DFT results

| compound | symmetry | system | method | remark | result |
|---|---|---|---|---|---|
| GaN | P63mc | wurtzite structure | r2SCAN | - | lattice constant a 3.187 Å; lattice constant c 5.192 Å |
| the gas-phase reaction BMe2Cl → BMeCl + Me | - | - | ωB97M-V//PBE0-D3(BJ) | not checked against measurements | bond dissociation enthalpy at 298 K 446.9 kJ/mol; Gibbs energy of reaction at 298 K and 1 bar 396 kJ/mol; Gibbs energy of reaction at 500 K and 1 bar 361 kJ/mol; Gibbs energy of reaction at 700 K and 1 bar 325 kJ/mol |
| Ni(CH3CH(CH2)CH3)Cl adsorbed on Al/Ni-terminated NiAl(110) | - | - | optB88-vdW//rev-vdW-DF2 | the same calculation in rev-vdW-DF2 missed its lab check | formation energy (against Ni(s), CH4(g), HCl(g) and H2(g)) 1.46 eV |
| tetragonal (P42/nmc) ZrO2 with La on 12.5% of the cation sites and compensating vacancies on 3.12% of the O sites, with the dopants filling adjacent cation planes in turn, normal to the polar phase's a axis | - | Zr28La4O62 supercell, cell shape and volume relaxed to zero stress | PBEsol | the same calculation in r2SCAN+rVV10 missed its lab check; a more distorted form of the stress-free polar phase is lower; the tetragonal cell is distorted, and is tetragonal only on average | energy relative to the polar Pca21 phase -47.2 meV per formula unit |
| ordered In0.75Al0.25As | #215 | titanium interstitial defect, alloy with ordered site occupancies, growth conditions best suited to forming the defect, μ_Ti − μ_Ti(elemental) = -1.46 eV | r2SCAN+rVV10 with HSE06 band edges | a lower state may be missing; not checked against measurements | formation energy with Fermi level at valence band top (charge +3) 0.81 eV; formation energy with Fermi level at valence band top (charge +2) 1.31 eV; formation energy with Fermi level at valence band top (charge +1) 1.99 eV; formation energy with Fermi level in mid gap 2.35 eV |
| the gas-phase dissociative ionization e⁻ + nacnac → CH3NC(CH3)CHCCH3 + NMe⁺ (rearranged) + 2 e⁻ | - | parent molecule: the neutral radical of the N,N'-dimethyl-2,4-pentanediiminato ligand | B2GP-PLYP-D3(BJ)//ωB97X-D3(BJ) | not checked against measurements; spin-contaminated | thermochemical threshold energy at 0 K 11.60 eV |
| hexagonal ReB2 | P63/mmc | r2SCAN structure | PBEsol + Boltzmann transport with a constant mean free path | the same calculation in r2SCAN missed its lab check; the mean Hall coefficient's sign depends on the scattering that is assumed; so anisotropic that a polycrystal's value can lie far from the mean | ordinary weak-field Hall coefficient at 295 K (negative if electron-like) (field along a) 1.74 ×10⁻¹⁰ m³/C; ordinary weak-field Hall coefficient at 295 K (negative if electron-like) (field along c) -1.87 ×10⁻¹⁰ m³/C; ordinary weak-field Hall coefficient at 295 K (negative if electron-like) (averaged over directions) 0.534 ×10⁻¹⁰ m³/C |
| amorphous InGaZnO4 (cooled at 3 K/ps) | - | Ga atom (bonded to 4 O; 2.79 Å from the defect) at interstitial H (charge -1; as a hydroxyl; nearest metals Ga at 2.4 Å, Ga at 2.5 Å, Zn at 2.5 Å, Ga at 2.8 Å and In at 2.8 Å) | r2SCAN | not checked against measurements; a learned potential made the glass; the structure isn't a minimum in HSE06; metals trap two of the electrons, and in HSE06 such forms are almost never as stable as charge +1; includes a lasting rearrangement of the glass; without the cell's charged background, about 0.2 eV higher per unit of positive charge; with the core hole its sign may differ | initial-state Ga 1s binding-energy shift (relative to its element's mean in the defect-free film) -0.15 eV; initial-state Ga 1s binding-energy shift (relative to the same atom without the defect) 0.01 eV |